Computed values

orthorhombic V3WSi8 (Immm); r2SCAN (remark: doubtful: it includes the strain energy of another functional's geometry); formation energy from the elements -0.37 eV per atom
AgSnF6 (P-1); LDA (remark: doubtful); formation energy from the elements -2.08 eV per atom
monoclinic ordered Mg0.5Hg0.5Te5 (C2/m); LDA; formation energy from the elements -0.02 eV per atom
tetragonal ordered Zr0.5Ti0.5O2 (P4/mmm); PBEsol; formation energy from the elements -3.17 eV per atom [lab value: ZrTiO4 (Pbcn): formation enthalpy = -2024.1 kJ/mol (298 K)]
hexagonal YCd2InO5 (P63/mmc); LDA (remark: doubtful: it includes the strain energy of another functional's geometry); formation energy from the elements -2.12 eV per atom
Sb3Al3P5As (P3m1); PBEsol; formation energy from the elements -0.05 eV per atom
Ba2SrHf3O9 (P4/mmm); PW91; formation energy from the elements -3.53 eV per atom
tetragonal TlInSe2; SCAN (remark: doubtful: it includes the strain energy of another functional's geometry); formation energy from the elements -0.61 eV per atom
tetragonal TiNbRu2 (P4/mmm); MACE-MPA-0 (machine-learned potential); formation energy from the elements -0.46 eV per atom
tetragonal Hf2N2O (I4/mmm); PBEsol; formation energy from the elements -2.34 eV per atom
ScMg2TaS6 (Fm-3m); PBEsol (remark: doubtful: it includes the strain energy of another functional's geometry); formation energy from the elements -0.76 eV per atom
hexagonal ordered Si0.5Ge0.5 (P63/mmc); PBE+D2 (remark: doubtful: it includes the strain energy of another functional's geometry); formation energy from the elements 0.31 eV per atom
monoclinic Au3PdSn4 (P2/m); PBE; formation energy from the elements -0.27 eV per atom
monoclinic PdPt3GeSi3 (Pm); PBE; formation energy from the elements -0.60 eV per atom
tetragonal CaSrTi2O6 (P4mm); PBEsol; formation energy from the elements -3.25 eV per atom
monoclinic Pt2Ni2GeSi3 (Pm); MACE-MPA-0 (machine-learned potential); formation energy from the elements -0.53 eV per atom
orthorhombic TaW2MoS8 (Pmm2); rVV10 (remark: doubtful: it includes the strain energy of another functional's geometry); formation energy from the elements -0.96 eV per atom
In2SnO5 (Pnma); PBE (remark: doubtful: it includes the strain energy of another functional's geometry); formation energy from the elements -1.44 eV per atom
tetragonal CsTi2P2 (I4/mmm); PBEsol (remark: doubtful: it includes the strain energy of another functional's geometry); formation energy from the elements -0.81 eV per atom
WNi2Al (Fm-3m); r2SCAN; formation energy from the elements -0.14 eV per atom
rhombohedral KLiNb2O6 (R3); PBE; formation energy from the elements -2.54 eV per atom
CrAlHfN3 (I4mm); MACE-MPA-0 (machine-learned potential); formation energy from the elements -1.07 eV per atom
CrGa4 (Immm); MACE-MPA-0 (machine-learned potential) (remark: not the ground state); formation energy from the elements 0.13 eV per atom
Zr2TiSe6 (P-3m1); PBE; formation energy from the elements -0.95 eV per atom
monoclinic InGa2AlP4 (Cm); LDA; formation energy from the elements -0.37 eV per atom
triclinic MgCd2HgS4 (P1), P1 order with 67% unlike pairs; r2SCAN (remark: doubtful: it includes the strain energy of another functional's geometry); formation energy from the elements -0.85 eV per atom
Zn2BiNbN4 (Pm); PBE (remark: doubtful: it includes the strain energy of another functional's geometry); formation energy from the elements -0.23 eV per atom
monoclinic Ti4NbN5 (C2/m); WC (remark: doubtful: it includes the strain energy of another functional's geometry); formation energy from the elements -1.79 eV per atom
Sr2SO5 (C2/m); MACE-MPA-0 (machine-learned potential); formation energy from the elements -2.46 eV per atom
ferroelectric RbH2PO4; PBE; formation energy from the elements -1.83 eV per atom [lab value: RbH2PO4 (I-42d): formation enthalpy = -1569.7 kJ/mol (298 K)]
CuZn5O6 (P-4m2); PBE; formation energy from the elements -1.24 eV per atom
cubic Ti3Sb; r2SCAN (remark: doubtful: it includes the strain energy of another functional's geometry); formation energy from the elements -0.42 eV per atom